compound	space group	case	theory	remark	energy of substitution [eV]
Ca2MgZn4Ge3	P-4m2	Ag substituting for Mg, 1 in 4	DFT-LDA	doubtful: it includes the strain energy of another functional's geometry	0.15
MoIr3	P63/mmc	Y substituting for Ir, 1 in 18	GGA-PBEsol	-	1.81
VPt₂Pd₆	Fmmm, #69	Cu replacing Pt, substituted fraction x = 1/6	WC	doubtful: it includes the strain energy of another functional's geometry	0.08
wurtz-kesterite Li₂ZnGeSe₄	-	Cd replacing Li (site 1 of 2), substituted fraction x = 1/8	r²SCAN+rVV10	-	2.18
La₆IrTe₂	P31m, #157	Se replacing Te, substituted fraction x = 1/6	PET-OMat-S (machine-learned potential)	-	-0.23
YAsTe	Pnma, #62	Sb replacing Te, substituted fraction x = 1/8	GGA-PBEsol	doubtful	1.31
Ca₃Sb₂S₄Te₂	R3̄m, #166	As replacing S (next to 3 Ca and 3 Sb), substituted fraction x = 1/16	r²SCAN+D3(BJ)	-	2.04
Ca₂Ga₂O₅	Ima2, #46	C replacing O (4-fold site), substituted fraction x = 1/20	optPBE-vdW	doubtful: it includes the strain energy of another functional's geometry	7.94
Bi₈Se₃	C2/m, #12	Te replacing Se (6-fold site), substituted fraction x = 1/9	SevenNet-0+D3(BJ) (machine-learned potential)	doubtful	0.35
rhombohedral Al4C3	R-3m	Ir substituting for Al (4-fold site), 1 in 36	GGA-PBEsol	-	3.82
chalcopyrite silver aluminum selenide	I4̄2d, #122	Zr replacing Al, substituted fraction x = 1/10	GGA-PBEsol	-	0.41
AlB₅N₆	C2, #5	Ga replacing B (site 2 of 3), substituted fraction x = 1/20	SevenNet-0+D3(BJ) (machine-learned potential)	-	2.88
ZrNiSi₂	Cmcm, #63	Cu replacing Ni, substituted fraction x = 1/8	HSE	-	1.70
Ti₂PtPdGa₂	P6̄m2, #187	Al replacing Ga (next to 3 Pd, 2 Pt and 6 Ti), substituted fraction x = 1/12	r²SCAN	-	-0.17
MgPt₅As	P4/mmm, #123	Sb replacing As, substituted fraction x = 1/4	MS0	-	0.41
CdHg₂Te₃	P3m1, #156	Au replacing Hg (site 3 of 4), substituted fraction x = 1/12	GGA-PBEsol	doubtful: it includes the strain energy of another functional's geometry	1.10
NbRu2Al	Fm-3m	Pd substituting for Al, 1 in 8	BEEF-vdW	doubtful: it includes the strain energy of another functional's geometry	2.85
Zr₄FeCo	I422, #97	Mo replacing Zr, substituted fraction x = 1/16	GGA-PBEsol	-	0.78
ordered Sn₀.₆Ge₀.₄	Cm, #8	In replacing Ge (next to 3 Ge and 1 Sn), substituted fraction x = 1/12	DFT-LDA	doubtful: it includes the strain energy of another functional's geometry	0.04
MgO	Fm-3m	Ag substituting for Mg, 1 in 16	GGA-PBEsol	-	6.71
YMn7O12	Im-3	Pb substituting for Mn (4-fold site), 1 in 14	HSE	not the ground state; doubtful: it includes the strain energy of another functional's geometry	2.62
In₆GaPAs₆	Imm2, #44	Sn replacing In (site 4 of 6), substituted fraction x = 1/12	HSE	doubtful: it includes the strain energy of another functional's geometry	1.25
FeCu₄S₄	I4̄2m, #121	Co replacing Fe, substituted fraction x = 1/4	DFT-LDA	doubtful: it includes the strain energy of another functional's geometry	0.75
Hg₂Zn₂SeTe₃	P4̄m2, #115	In replacing Zn, substituted fraction x = 1/8	SevenNet-l3i5 (machine-learned potential)	-	0.28
In₃AlAsSb₃	Pmm2, #25	Ge replacing Al, substituted fraction x = 1/4	AM05	doubtful: it includes the strain energy of another functional's geometry	0.82
Zr₄RuN₂	Cmcm, #63	Hf replacing Zr (next to 2 N and 2 Ru), substituted fraction x = 1/16	GGA-PBEsol	doubtful: it relaxed to a cell whose proportions differ from the given one's by over 8%	-0.01
Nb₁₄VSn	P4/mmm, #123	Zr replacing Nb (site 3 of 5), substituted fraction x = 1/28	r²SCAN	-	0.25
BaAu3Si	I4mm	Zn substituting for Au (9-fold site), 1 in 15	r²SCAN	-	0.35
alpha-La₂W₂O₉	-	Lu replacing W (6-fold site), substituted fraction x = 1/4	GGA-PBEsol	-	4.40
SrCuIn₃	I4mm, #107	La replacing Sr, substituted fraction x = 1/5	GGA-PBEsol	-	-0.38
infinite-layer SrCuO₂	-	Ba replacing Sr, substituted fraction x = 1/8	TM	doubtful: it includes the strain energy of another functional's geometry	0.56
Al₃B₂As₅	Cm, #8	P replacing As (next to 2 Al and 2 B), substituted fraction x = 1/25	HSE	doubtful: it includes the strain energy of another functional's geometry	-0.19